DFT results

NbTi2Sr3O9 (space group P4/mmm) by LDA => V/N 11.9 Å³ per atom